Computed values

We ran rev-vdW-DF2 on the band of the Si-O stretch of OH bonded to Si (mixed with the bend of OH bonded to Si; motion of the slab's own bonds; the lower in wavenumber of 2 such; 2 modes per cell) at the reacting site after the step O-H* + HfCp2Me2 → O-Hf(C5H5)2Me* + CH4 on (101)-oriented alpha-cristobalite SiO2 with 4.9 Q3 Si-OH surface sites per nm² (1.6 nm² surface cell) (remark: not checked against measurements; the product may have lower forms) and found that its infrared intensity (per cell, field normal to the surface) is 14 km/mol.
When gaseous Cu(nacnac)(NCMe) (name: (acetonitrile)(N,N'-dimethyl-2,4-pentanediiminato)copper) is calculated with ωB97X-D3(BJ), the shortest Cu-N distance (center to ligand) is 1.916 Å, the longest Cu-N distance (center to ligand) is 1.964 Å, the smallest N-Cu-N angle is 101 degrees and the largest N-Cu-N angle is 152 degrees.
We ran LAK on r2SCAN geometries on a Zn atom (bonded to 5 O; 2.96 Å from the defect) at an O vacancy holding one H (charge -1; as H on metal; the missing O was bonded to 1 Ga and 2 Zn; nearest metals Zn at 1.5 Å, Ga at 1.6 Å, Zn at 1.9 Å, Ga at 3.2 Å and Zn at 3.2 Å) in amorphous Ga-Zn-O with Ga:Zn = 1:2 (remark: such values missed their lab check; a learned potential made the glass; metals trap two of the electrons, and in HSE06 such forms are almost never as stable as charge +1) and found that its quadrupole coupling C_Q of ⁶⁷Zn is -16.7 MHz.
When Rh substituting for Zn in B4 zinc(II) oxide (global-minimum configuration found for each charge state) is calculated with HSE (remark: not checked against measurements), the lowest principal value of the elastic dipole (positive if it expands the crystal) (charge 0) is 5.0 eV, the middle principal value of the elastic dipole (positive if it expands the crystal) (charge 0) is 5.2 eV and the highest principal value of the elastic dipole (positive if it expands the crystal) (charge 0) is 5.2 eV.
We ran rev-vdW-DF2 on N2H4* → 2 NH2* on acac-precovered Mo(110) (2.3 acac/nm²) (1.75 nm² cell, acac: acetylacetonate) (remark: this method missed its lab check on clean surfaces' barriers; the layer has a lower arrangement that the search missed; the clean surface's cell may differ in width) and found that its energy of the transition state less that on the clean surface, both relative to the gas is 0.12 eV.
We ran r²SCAN on a defect pair of the Si vacancy and As substituting for Si in 4H-silicon carbide (No. 186) (global-minimum configuration found for each charge state) (remark: the spin is unsure; not checked against measurements) and found that its relaxation volume (charge -1, Fermi level at the valence band top) is 4.9 Å³, its relaxation volume (charge -1, Fermi level at the conduction band bottom) is 4.6 Å³, its slope of the formation energy with tensile biaxial strain in the (001) plane (charge -1, Fermi level at the valence band top) is -80 meV/%, its slope of the formation energy with tensile strain under uniaxial stress along [100] (charge -1, Fermi level at the valence band top, minimum over orientations) is -39 meV/% and its slope of the formation energy with tensile strain under uniaxial stress along [100] (charge -1, Fermi level at the valence band top, maximum over orientations) is -22 meV/%.
We ran HSE06 + one-dimensional multiphonon theory on a vacancy of O in wurtzite BeO (P63mc) (net spin 0 μB at charge +2 and 1 μB at charge +1) (remark: other routes probably dominate; such values missed their lab check badly, and real capture can be far faster) and found that its direct multiphonon capture cross-section at 300 K (electron capture at charge +2) is 6.6e-24 cm², its direct multiphonon capture cross-section at 150 K (electron capture at charge +2) is 3.5e-24 cm², its direct multiphonon capture cross-section at 450 K (electron capture at charge +2) is 3.5e-23 cm², its direct multiphonon capture coefficient at 300 K (electron capture at charge +2) is 1e-16 cm³/s and its activation energy of the capture cross-section near 300 K (electron capture at charge +2) is 0.07 eV.
When the reaction MoBr4* → MoBr3* + Br* on Si-terminated Mo3Si(110) precovered with 7.4 CH3 per nm² (1.35 nm² cell) is calculated with harmonic transition-state theory on r2SCAN+rVV10//rev-vdW-DF2 (remark: the same calculation in rev-vdW-DF2 missed its lab check on clean surfaces' barriers; the layer has a lower arrangement that the search missed; the barrier may be far too high, as the top wasn't joined to the reactant; any barrier to entering the layer is left out; no saddle, as the path falls straight to the products; may be too fast, as any rise to the separated fragments isn't counted), the log10 of the reaction probability per collision from the gas (300 °C, if the layer doesn't block it) is -9.9.